DFT results

Compound	System	Functional	Remark	Result
amorphous gallium zinc oxide with an atomic Ga:Zn ratio of 1:1	O atom (neighbours Ga at 1.88 Å (which has 4 O), Ga at 1.89 Å (4 O), Zn at 1.92 Å (4 O)), defect-free, melt-quenched sample 6, broadened by 1 eV, energy scale aligned to the experimental peak of ZnO	r2SCAN with half a core hole	such values missed their lab check; a learned potential made the glass	O K-edge absorption onset at a cross section of 0.25 Mb 532.87 eV; O K-edge XAS centroid (528–548 eV) 539.23 eV; location of the 1st of 3 maxima in the O K-edge absorption cross-section 534.8 eV; energy position of oxygen K-edge XANES peak 2 of 3 537.9 eV; position of the 3rd of 3 oxygen K-edge X-ray absorption peaks 540.9 eV
amorphous InGaZnO4 of low density (5.53 g/cm³)	O atom (neighbours Ga at 1.85 Å (which has 4 O), Ga at 1.87 Å (4 O), In at 2.21 Å (5 O); 2.94 Å from the defect) at an O vacancy (charge 0; the missing O was bonded to 2 In and 1 Ga; nearest metals Ga at 1.8 Å, In at 1.8 Å, In at 2.7 Å, Ga at 2.9 Å and Zn at 3.3 Å), 1 eV broadening, energy scale calibrated to ZnO's measured peak	r2SCAN with half a core hole	such values missed their lab check; a learned potential made the glass	O K-edge absorption onset at a cross section of 0.25 Mb 532.21 eV; O K-edge XAS centroid (528–548 eV) 539.17 eV; location of the 1st of 4 maxima in the O K-edge absorption cross-section 534.9 eV; energy position of oxygen K-edge XANES peak 2 of 4 538.9 eV; position of the 3rd of 4 oxygen K-edge X-ray absorption peaks 542.0 eV; O K-edge NEXAFS peak position (4th of 4) 545.3 eV
amorphous In-Ga-Zn oxide (In:Ga:Zn = 2:1:3)	O atom (of a hydroxyl; neighbours Ga at 1.90 Å (which has 4 O), In at 2.61 Å (6 O); H at 0.984 Å; 0.98 Å from the defect) at interstitial H (charge +1; as a hydroxyl; nearest metals Ga at 2.4 Å, In at 2.6 Å, In at 2.7 Å, In at 2.8 Å and In at 3.1 Å), 1 eV broadening, energy scale calibrated to ZnO's measured peak	LAK with a full core hole on r2SCAN geometries	such values missed their lab check; a learned potential made the glass	O K-edge absorption onset at a cross section of 0.25 Mb 533.12 eV; O K-edge XAS centroid (528–548 eV) 539.24 eV; location of the 1st of 3 maxima in the O K-edge absorption cross-section 537.2 eV; energy position of oxygen K-edge XANES peak 2 of 3 539.4 eV; position of the 3rd of 3 oxygen K-edge X-ray absorption peaks 546.7 eV
In-Ga-Zn oxide (amorphous, 1:1:2 metal atomic ratio)	O atom (of a hydroxyl; neighbours Zn at 2.09 Å (which has 4 O), In at 2.16 Å (6 O), In at 2.32 Å (5 O); H at 0.995 Å; 1.0 Å from the defect) at interstitial H (charge +1; as a hydroxyl; nearest metals Zn at 2.5 Å, Zn at 2.5 Å, In at 2.7 Å, In at 2.7 Å and In at 2.7 Å), broadening of 1 eV, energy axis shifted so the ZnO peak matches experiment	r2SCAN with a full core hole	such values missed their lab check; a learned potential made the glass; includes a lasting rearrangement of the glass	O K-edge absorption onset at a cross section of 0.25 Mb 533.25 eV; O K-edge XAS centroid (528–548 eV) 539.17 eV; photon energy at the only peak of the oxygen K-edge X-ray absorption spectrum 538.4 eV
amorphous indium gallium oxide with an atomic In:Ga ratio of 3:1	O atom (neighbours Ga at 1.88 Å (which has 4 O), In at 2.17 Å (5 O), In at 2.19 Å (6 O), In at 2.29 Å (6 O)), defect-free, melt-quenched sample 5, broadened by 1 eV, energy scale aligned to the experimental peak of ZnO	LAK with a full core hole on r2SCAN geometries	such values missed their lab check; a learned potential made the glass	O K-edge absorption onset at a cross section of 0.25 Mb 532.43 eV; O K-edge XAS centroid (528–548 eV) 538.40 eV; location of the 1st of 3 maxima in the O K-edge absorption cross-section 534.4 eV; energy position of oxygen K-edge XANES peak 2 of 3 537.6 eV; position of the 3rd of 3 oxygen K-edge X-ray absorption peaks 540.7 eV
In-Ga-Zn oxide (amorphous, 1:3:2 metal atomic ratio)	O atom (neighbours Ga at 1.94 Å (which has 4 O), Zn at 1.98 Å (4 O), Ga at 1.99 Å (6 O); 2.19 Å from the defect) at an O vacancy (charge 0; the missing O was bonded to 3 Ga; nearest metals Ga at 1.6 Å, Ga at 2.5 Å, Zn at 2.6 Å, Ga at 2.6 Å and Ga at 3.3 Å), broadening of 1 eV, energy axis shifted so the ZnO peak matches experiment	LAK with a full core hole on r2SCAN geometries	such values missed their lab check; a learned potential made the glass	O K-edge absorption onset at a cross section of 0.25 Mb 531.72 eV; O K-edge XAS centroid (528–548 eV) 538.47 eV; location of the 1st of 3 maxima in the O K-edge absorption cross-section 533.9 eV; energy position of oxygen K-edge XANES peak 2 of 3 536.2 eV; position of the 3rd of 3 oxygen K-edge X-ray absorption peaks 540.3 eV
amorphous In-Ga-Zn oxide (In:Ga:Zn = 10:1:1)	random O atom, defect-free	r2SCAN with a full core hole	such values missed their lab check; a learned potential made the glass	⟨E_onset⟩ of the O K edge (mean of 14 sites coordinated to 3 In, σ_abs = 0.25 Mb, broadening 1 eV, aligned to exp. ZnO peak) 531.18 eV; mean O K-edge onset energy of the 7 sites coordinated by 3 In and 1 Ga (at a cross section of 0.25 Mb, 1 eV broadening, aligned to the experimental ZnO peak) 531.95 eV; mean O K-edge onset energy of the 6 sites coordinated by 3 In and 1 Zn (at a cross section of 0.25 Mb, 1 eV broadening, aligned to the experimental ZnO peak) 531.63 eV; ⟨E_onset⟩ of the O K edge (mean of 19 sites coordinated to 4 In, σ_abs = 0.25 Mb, broadening 1 eV, aligned to exp. ZnO peak) 531.52 eV; O K-edge XAS centroid (528–548 eV, 1 eV broadening, calibrated to the measured ZnO peak, averaged over 56 sites) 538.31 eV; lowest O K-edge XAS centroid among 56 sites (528–548 eV window, 1 eV broadening, aligned to the experimental peak of ZnO) 537.80 eV
In-Ga-Zn oxide (amorphous, 3:2:1 metal atomic ratio)	O atom (of a hydroxyl; neighbours Ga at 2.04 Å (which has 5 O), Zn at 2.19 Å (5 O), In at 2.21 Å (7 O); H at 0.974 Å; 0.97 Å from the defect) at interstitial H (charge +1; as a hydroxyl; nearest metals Zn at 2.3 Å, Ga at 2.4 Å, In at 2.6 Å, Ga at 3.0 Å and In at 3.0 Å), broadening of 1 eV, energy axis shifted so the ZnO peak matches experiment	r2SCAN with a full core hole	such values missed their lab check; a learned potential made the glass	O K-edge absorption onset at a cross section of 0.25 Mb 533.68 eV; O K-edge XAS centroid (528–548 eV) 539.59 eV; location of the 1st of 3 maxima in the O K-edge absorption cross-section 536.2 eV; energy position of oxygen K-edge XANES peak 2 of 3 542.0 eV; position of the 3rd of 3 oxygen K-edge X-ray absorption peaks 545.9 eV
amorphous indium zinc oxide with an atomic In:Zn ratio of 1:2	O atom (neighbours Zn at 1.96 Å (which has 4 O), Zn at 2.03 Å (4 O), Zn at 2.05 Å (4 O), Zn at 2.24 Å (5 O)), defect-free, melt-quenched sample 2, broadened by 1 eV, energy scale aligned to the experimental peak of ZnO	LAK with a full core hole on r2SCAN geometries	such values missed their lab check; a learned potential made the glass	O K-edge absorption onset at a cross section of 0.25 Mb 531.46 eV; O K-edge XAS centroid (528–548 eV) 538.16 eV; location of the 1st of 3 maxima in the O K-edge absorption cross-section 533.2 eV; energy position of oxygen K-edge XANES peak 2 of 3 538.3 eV; position of the 3rd of 3 oxygen K-edge X-ray absorption peaks 543.8 eV
amorphous indium zinc oxide with an atomic In:Zn ratio of 5:1	O atom (neighbours In at 2.06 Å (which has 5 O), In at 2.16 Å (5 O), In at 2.32 Å (6 O); 2.36 Å from the defect) at an O vacancy (charge +2; the missing O was bonded to 4 In; nearest metals In at 2.1 Å, In at 2.2 Å, In at 2.4 Å, In at 2.8 Å and In at 3.6 Å), broadening of 1 eV, energy axis shifted so the ZnO peak matches experiment	LAK with a full core hole on r2SCAN geometries	such values missed their lab check; a learned potential made the glass	O K-edge absorption onset at a cross section of 0.25 Mb 529.92 eV; O K-edge XAS centroid (528–548 eV) 538.07 eV; location of the 1st of 4 maxima in the O K-edge absorption cross-section 533.3 eV; energy position of oxygen K-edge XANES peak 2 of 4 536.8 eV; position of the 3rd of 4 oxygen K-edge X-ray absorption peaks 541.9 eV; O K-edge NEXAFS peak position (4th of 4) 546.3 eV
amorphous gallium zinc oxide with an atomic Ga:Zn ratio of 2:1	O atom (of a hydroxyl; neighbours Ga at 1.95 Å (which has 5 O), Zn at 2.10 Å (4 O), Zn at 2.10 Å (5 O); H at 1.000 Å; 1.0 Å from the defect) at interstitial H (charge +1; as a hydroxyl; nearest metals Ga at 2.4 Å, Zn at 2.5 Å, Zn at 2.5 Å, Ga at 2.7 Å and Ga at 2.8 Å), broadening of 1 eV, energy axis shifted so the ZnO peak matches experiment	r2SCAN with half a core hole	such values missed their lab check; a learned potential made the glass	O K-edge absorption onset at a cross section of 0.25 Mb 534.35 eV; O K-edge XAS centroid (528–548 eV) 540.24 eV; photon energy at the only peak of the oxygen K-edge X-ray absorption spectrum 540.5 eV
amorphous gallium zinc oxide with an atomic Ga:Zn ratio of 1:2	O atom (neighbours Ga at 1.84 Å (which has 4 O), Ga at 1.92 Å (4 O), Zn at 1.97 Å (4 O), Zn at 2.42 Å (5 O)), defect-free, melt-quenched sample 1, broadened by 1 eV, energy scale aligned to the experimental peak of ZnO	r2SCAN with a full core hole	such values missed their lab check; a learned potential made the glass	O K-edge absorption onset at a cross section of 0.25 Mb 532.77 eV; O K-edge XAS centroid (528–548 eV) 538.76 eV; location of the 1st of 3 maxima in the O K-edge absorption cross-section 535.0 eV; energy position of oxygen K-edge XANES peak 2 of 3 541.7 eV; position of the 3rd of 3 oxygen K-edge X-ray absorption peaks 544.5 eV
amorphous In-Ga-Zn oxide (In:Ga:Zn = 1:4:1)	O atom (neighbours Ga at 1.97 Å (which has 5 O), Ga at 1.99 Å (6 O), In at 2.16 Å (6 O), In at 2.17 Å (6 O)), defect-free, quenched sample 4, 1 eV broadening, energy scale calibrated to ZnO's measured peak	r2SCAN with half a core hole	such values missed their lab check; a learned potential made the glass	O K-edge absorption onset at a cross section of 0.25 Mb 532.03 eV; O K-edge XAS centroid (528–548 eV) 539.43 eV; location of the 1st of 4 maxima in the O K-edge absorption cross-section 533.5 eV; energy position of oxygen K-edge XANES peak 2 of 4 537.1 eV; position of the 3rd of 4 oxygen K-edge X-ray absorption peaks 542.1 eV; O K-edge NEXAFS peak position (4th of 4) 545.4 eV
In-Ga-Zn oxide (amorphous, 2:3:1 metal atomic ratio)	O atom (neighbours Ga at 2.02 Å (which has 5 O), In at 2.11 Å (4 O), In at 2.14 Å (5 O); 2.54 Å from the defect) at an O vacancy (charge 0; the missing O was bonded to 2 In and 2 Ga; nearest metals Ga at 1.6 Å, In at 2.0 Å, In at 2.2 Å, Ga at 2.2 Å and Zn at 3.5 Å), broadening of 1 eV, energy axis shifted so the ZnO peak matches experiment	r2SCAN with half a core hole	such values missed their lab check; a learned potential made the glass	O K-edge absorption onset at a cross section of 0.25 Mb 530.66 eV; O K-edge XAS centroid (528–548 eV) 538.28 eV; location of the 1st of 3 maxima in the O K-edge absorption cross-section 533.9 eV; energy position of oxygen K-edge XANES peak 2 of 3 539.4 eV; position of the 3rd of 3 oxygen K-edge X-ray absorption peaks 545.3 eV
amorphous gallium zinc oxide with an atomic Ga:Zn ratio of 5:1	O atom (neighbours Ga at 1.87 Å (which has 4 O), Ga at 1.89 Å (4 O), Ga at 1.91 Å (4 O)), defect-free, melt-quenched sample 6, broadened by 1 eV, energy scale aligned to the experimental peak of ZnO	r2SCAN with a full core hole	such values missed their lab check; a learned potential made the glass	O K-edge absorption onset at a cross section of 0.25 Mb 533.28 eV; O K-edge XAS centroid (528–548 eV) 538.69 eV; location of the 1st of 2 maxima in the O K-edge absorption cross-section 535.1 eV; energy position of oxygen K-edge XANES peak 2 of 2 541.8 eV
amorphous In-Ga oxide (In:Ga = 1:5)	O atom (neighbours Ga at 1.85 Å (which has 4 O), Ga at 1.87 Å (4 O), In at 2.19 Å (6 O)), defect-free, quenched sample 5, 1 eV broadening, energy scale calibrated to ZnO's measured peak	r2SCAN with half a core hole	such values missed their lab check; a learned potential made the glass	O K-edge absorption onset at a cross section of 0.25 Mb 532.71 eV; O K-edge XAS centroid (528–548 eV) 538.77 eV; location of the 1st of 4 maxima in the O K-edge absorption cross-section 534.9 eV; energy position of oxygen K-edge XANES peak 2 of 4 537.6 eV; position of the 3rd of 4 oxygen K-edge X-ray absorption peaks 539.3 eV; O K-edge NEXAFS peak position (4th of 4) 544.1 eV
amorphous In-Zn oxide (In:Zn = 2:1)	O atom (neighbours Zn at 1.96 Å (which has 4 O), In at 2.18 Å (5 O), In at 2.19 Å (6 O), In at 2.20 Å (5 O); 2.42 Å from the defect) at an O vacancy (charge +2; the missing O was bonded to 2 In and 2 Zn; nearest metals Zn at 2.1 Å, In at 2.4 Å, Zn at 2.5 Å, In at 2.7 Å and In at 3.2 Å), 1 eV broadening, energy scale calibrated to ZnO's measured peak	r2SCAN with a full core hole	such values missed their lab check; a learned potential made the glass	O K-edge absorption onset at a cross section of 0.25 Mb 531.51 eV; O K-edge XAS centroid (528–548 eV) 538.50 eV; location of the 1st of 3 maxima in the O K-edge absorption cross-section 534.1 eV; energy position of oxygen K-edge XANES peak 2 of 3 536.2 eV; position of the 3rd of 3 oxygen K-edge X-ray absorption peaks 538.3 eV
amorphous indium gallium oxide with an atomic In:Ga ratio of 1:1	O atom (neighbours Ga at 1.98 Å (which has 5 O), In at 2.03 Å (4 O), In at 2.16 Å (5 O); 2.78 Å from the defect) at an O vacancy (charge +2; the missing O was bonded to 1 In and 2 Ga; nearest metals In at 2.4 Å, Ga at 2.9 Å, In at 3.3 Å, Ga at 3.4 Å and Ga at 3.5 Å), broadening of 1 eV, energy axis shifted so the ZnO peak matches experiment	LAK with a full core hole on r2SCAN geometries	such values missed their lab check; a learned potential made the glass; includes a lasting rearrangement of the glass	O K-edge absorption onset at a cross section of 0.25 Mb 530.22 eV; O K-edge XAS centroid (528–548 eV) 538.35 eV; location of the 1st of 3 maxima in the O K-edge absorption cross-section 534.5 eV; energy position of oxygen K-edge XANES peak 2 of 3 538.1 eV; position of the 3rd of 3 oxygen K-edge X-ray absorption peaks 541.8 eV
In-Ga-Zn oxide (amorphous, 2:1:1 metal atomic ratio)	O atom (neighbours Ga at 1.81 Å (which has 4 O), In at 2.08 Å (6 O)), defect-free, melt-quenched sample 8, broadened by 1 eV, energy scale aligned to the experimental peak of ZnO	r2SCAN with half a core hole	such values missed their lab check; a learned potential made the glass	O K-edge absorption onset at a cross section of 0.25 Mb 531.26 eV; O K-edge XAS centroid (528–548 eV) 538.53 eV; location of the 1st of 3 maxima in the O K-edge absorption cross-section 533.7 eV; energy position of oxygen K-edge XANES peak 2 of 3 537.3 eV; position of the 3rd of 3 oxygen K-edge X-ray absorption peaks 545.8 eV
In-Ga-Zn oxide (amorphous, 4:1:1 metal atomic ratio)	O atom (neighbours Zn at 2.02 Å (which has 4 O), In at 2.16 Å (5 O), In at 2.16 Å (6 O), In at 2.39 Å (7 O)), defect-free, melt-quenched sample 6, broadened by 1 eV, energy scale aligned to the experimental peak of ZnO	r2SCAN with half a core hole	such values missed their lab check; a learned potential made the glass	O K-edge absorption onset at a cross section of 0.25 Mb 531.43 eV; O K-edge XAS centroid (528–548 eV) 538.20 eV; location of the 1st of 2 maxima in the O K-edge absorption cross-section 533.7 eV; energy position of oxygen K-edge XANES peak 2 of 2 537.3 eV
In-Ga-Zn oxide (amorphous, 4:2:3 metal atomic ratio)	O atom (neighbours Zn at 2.01 Å (which has 5 O), In at 2.15 Å (5 O), In at 2.22 Å (6 O), In at 2.24 Å (5 O)), defect-free, melt-quenched sample 5, broadened by 1 eV, energy scale aligned to the experimental peak of ZnO	LAK with a full core hole on r2SCAN geometries	such values missed their lab check; a learned potential made the glass	O K-edge absorption onset at a cross section of 0.25 Mb 531.60 eV; O K-edge XAS centroid (528–548 eV) 538.34 eV; location of the 1st of 3 maxima in the O K-edge absorption cross-section 533.2 eV; energy position of oxygen K-edge XANES peak 2 of 3 539.4 eV; position of the 3rd of 3 oxygen K-edge X-ray absorption peaks 542.3 eV
In-Ga-Zn oxide (amorphous, 2:2:1 metal atomic ratio)	O atom (neighbours Ga at 1.84 Å (which has 4 O), Ga at 1.88 Å (4 O), In at 2.14 Å (6 O)), defect-free, melt-quenched sample 8, broadened by 1 eV, energy scale aligned to the experimental peak of ZnO	LAK with a full core hole on r2SCAN geometries	such values missed their lab check; a learned potential made the glass	O K-edge absorption onset at a cross section of 0.25 Mb 532.28 eV; O K-edge XAS centroid (528–548 eV) 538.43 eV; photon energy at the only peak of the oxygen K-edge X-ray absorption spectrum 535.1 eV
amorphous In-Ga-Zn oxide (In:Ga:Zn = 5:1:6)	O atom (neighbours In at 2.02 Å (which has 5 O), In at 2.08 Å (5 O), In at 2.17 Å (6 O), In at 2.58 Å (6 O)), defect-free, quenched sample 6, 1 eV broadening, energy scale calibrated to ZnO's measured peak	r2SCAN with half a core hole	such values missed their lab check; a learned potential made the glass	O K-edge absorption onset at a cross section of 0.25 Mb 531.13 eV; O K-edge XAS centroid (528–548 eV) 538.41 eV; location of the 1st of 2 maxima in the O K-edge absorption cross-section 532.9 eV; energy position of oxygen K-edge XANES peak 2 of 2 539.7 eV
amorphous indium gallium oxide with an atomic In:Ga ratio of 2:1	O atom (neighbours In at 2.09 Å (which has 6 O), In at 2.17 Å (6 O), In at 2.22 Å (6 O)), defect-free, melt-quenched sample 8, broadened by 1 eV, energy scale aligned to the experimental peak of ZnO	r2SCAN with a full core hole	such values missed their lab check; a learned potential made the glass	O K-edge absorption onset at a cross section of 0.25 Mb 530.52 eV; O K-edge XAS centroid (528–548 eV) 538.12 eV; location of the 1st of 3 maxima in the O K-edge absorption cross-section 532.2 eV; energy position of oxygen K-edge XANES peak 2 of 3 537.0 eV; position of the 3rd of 3 oxygen K-edge X-ray absorption peaks 544.1 eV